Within r2SCAN meta-GGA, Tl2H2I3Br (Fmm2, #42) ((001) in-plane biaxial strain of -1%) is found to have a lowest ω_opt(Γ) (< 0 if imaginary) of 19.95 1/cm.
inverse Heusler CoFe2Si was studied in BEEF-vdW, where its atomic volume equals 11.0 Å^3/atom.
Al2Co3Ge (Cmmm, #65) was studied in HSE06 hybrid DFT (remark: without LO-TO splitting), where its highest-frequency Γ mode without LO–TO splitting equals 362 1/cm.
Within PET-OMat-S (machine-learned potential), Zn2FeMn (Fm-3m, #225) (remark: without LO-TO splitting) is found to have a highest-frequency Γ mode without LO–TO splitting of 236 1/cm.
ScCsS2 (R-3m, #166) was studied in r2SCAN meta-GGA, where its calculated band gap equals 2.00 eV.
Within DFT (PBEsol), GaTa4C2As (P-6m2, #187) (same cell size and shape as Ta4SnC2As) is found to have a ρ(300 K) of 22.0 μΩ·cm.
Sr3In4 (Immm) was studied in HSE06 hybrid DFT, where its atomic volume equals 33.9 Å^3/atom.
BN (Fmm2, #42) (+5.4% [001]/[010] shear strain) was studied in HSE06+BSE, where its binding energy of the first direct exciton equals 0.752 eV, its first bright exciton energy EX equals 5.075 eV and its 589 nm refractive index with excitonic contributions included equals 2.194. Measurements on unstrained BN (hexagonal, P63/mmc) find an exciton binding energy of 130 meV, or 0.13 eV. Measurements on unstrained BN (phase not stated) find a refractive index of 2.117 (at 589 nm, cation coordination 4, mean if anisotropic).
Within HSE06 hybrid DFT, zinc-blende MgS is found to have a calculated band gap of 4.56 eV.
AuNbTiHf (P4mm, #99) was studied in SevenNet-l3i5 (machine-learned potential) (remark: doubtful: it relaxed to a cell whose proportions differ from the given one's by over 8%; without LO-TO splitting), where its highest-frequency Γ mode without LO–TO splitting equals 240 1/cm.
Within r2SCAN meta-GGA, Ti2TaAl5 (Pmm2) is found to have an atomic volume of 15.9 Å^3/atom.
KClF2 (R-3m, #166) was studied in r2SCAN meta-GGA (remark: doubtful: two programs disagree under PBEsol), where its lattice parameter c equals 16.80 Å.
Zn3BeSe2Te2 (Pmm2, #25) (pressurized to 4.5 GPa) was studied in r2SCAN meta-GGA, where its atomic volume equals 22.6 Å^3/atom.
Pb3HfO8 (Immm, #71) was studied in DFT (PBEsol), where its atomic volume equals 13.7 Å^3/atom.
Within HSE06 hybrid DFT, AlB3N4 (P-43m) (+3% uniaxial strain along [111]) is found to have a calculated band gap of 4.93 eV.
Within PET-OMat-S (machine-learned potential), Ba2Zn2O2SeTe (P3m1) is found to have a bulk modulus B of 44 GPa.
Within SevenNet-l3i5 (machine-learned potential), PtIrLa (Imma, #74) is found to have an atomic volume of 19.7 Å^3/atom.
Within vdW-DF2, Cu5Ge (Cmmm, #65) (same cell size and shape as Cu5Si) is found to have a D(E) averaged from about 0.2 eV below to about 0.2 eV above EF of 0.322 states/eV per atom.
AuLaBaS2Se (Cmcm, #63) was studied in HSE06 hybrid DFT, where its calculated smallest valence-to-conduction band gap at the same k-point equals 2.457 eV.
Within vdW-DF3-opt1, RhLaTe (F-43m, #216) (remark: without LO-TO splitting) is found to have a highest-frequency Γ mode without LO–TO splitting of 155 1/cm.
Within r2SCAN meta-GGA, MgPb4S4Se (R-3m, #166) is found to have a ΔEf of -0.84 eV/atom.
AuMoZr2 (P4/mmm, #123) was studied in PET-OMAD-S (machine-learned potential) (remark: without LO-TO splitting), where its highest-frequency Γ mode without LO–TO splitting equals 228 1/cm.
AgZnPO4 (I-4) (-0.8% biaxial strain in the (001) plane) was studied in r2SCAN meta-GGA, where its lattice strain Δd/d0 of the (001) planes equals 1.313 %.
TiAg2Rb2Se4 (C222, #21) was studied in PET-MAD-S 1.6+D3(BJ) (machine-learned potential), where its ΔEf equals -1.08 eV/atom.